Compound & System & Method & Remark & Result \\
\hline
reconstructed m-HfO$_{2}$(001) (initially bare) with 11.4 O→S substitutions per nm² & recoil ejection of HfS from the surface, collective outward surface-normal recoil of 19.54 eV on HfS with its co-shared ligands, 2 Hf-O, 4 Hf-S and 2 S-Hf substrate bonds, Hf 1.36 Å below the highest atom, 1.06 nm² cell, 0 K, one trajectory & r2SCAN molecular dynamics & - & gain in potential energy (at 301.03 fs) 12.99 eV; gain in potential energy (at 349.03 fs) 13.45 eV \\
unpassivated a-InGaZnO$_{4}$ & one impact of a neutral 25 eV Ar atom, target at 0 K, bombarded at normal incidence, line of incidence 0.86 Å from O (2.0 Å below the surface) and 1.02 Å from Zn (2.0 Å below), depth zero at the highest host atom, negative on the vacuum side & r2SCAN molecular dynamics & one trajectory, not a mean; a learned potential made the glass & gain in potential energy (at 1.2 fs) -0.04 eV; gain in potential energy (at 7.1 fs) -0.06 eV; gain in potential energy (at 13 fs) 0.21 eV; gain in potential energy (at 19 fs) 2.70 eV; gain in potential energy (at 27.9 fs) 14.25 eV; gain in potential energy (at 50.4 fs) 7.80 eV \\
pristine (100) facet of TiN & one impact of a neutral 25 eV Xe atom, along the normal, targeting a point 0.1 Å from the highest Ti, on a line 0.10 Å from Ti 0.2 Å under the top and 0.10 Å from N 2.2 Å under the top, slab at 0 K, depths under the host's highest atom (negative = above) & r2SCAN molecular dynamics & one trajectory, not a mean & gain in potential energy (at 61.8 fs) 12.61 eV; gain in potential energy (at 102.6 fs) 17.79 eV; gain in potential energy (at 157.2 fs) 7.23 eV; gain in potential energy (at 177 fs) 5.93 eV; gain in potential energy (at 196.6 fs) 6.88 eV; gain in potential energy (at 234.9 fs) 6.84 eV \\
rearranged configuration of F- and NH-bearing amorphous Si$_{3}$N$_{4}$ & one impact of a neutral 5 eV O atom, at normal incidence onto a 0 K slab, aimed 0.1 Å from the highest Si, flight line 0.69 Å from F (0.6 Å above the top) and 0.10 Å from Si (0.8 Å below the top), depth below the top host atom, heights above it negative & r2SCAN molecular dynamics & the total energy wasn't well conserved; one trajectory, not a mean; a learned potential made the glass & gain in potential energy (at 67.2 fs) 2.13 eV; gain in potential energy (at 70.2 fs) 1.81 eV; gain in potential energy (at 121.2 fs) 1.95 eV; gain in potential energy (at 143.7 fs) 1.88 eV; gain in potential energy (at 181.2 fs) 0.20 eV; gain in potential energy (at 257.7 fs) 0.05 eV \\